DFT results

Within HSE06-D3(BJ)//r²SCAN+rVV10, the reaction O-[C3H9Si]* + LaCp3 → O-La(C5H5)2* + [C3H9Si]C5H5 (LaCp3 = tris(cyclopentadienyl)lanthanum) at a full inhibitor layer of (dimethylamino)trimethylsilane (bound by SiMe3(NMe2) + H* → SiC3H9* + C2H7N; 2.5 per nm²), less one molecule per cell, on OH-terminated amorphous HfO2 (6.7 OH nm⁻²) (cell footprint 1.19 nm²) (remark: not checked against measurements; a spectator ligand has slipped on or left its metal; one patch of a glass that a learned potential made) is found to have an E_TS relative to the separated reactants of 1.07 eV and an energy barrier with respect to the adsorbed state of 2.57 eV.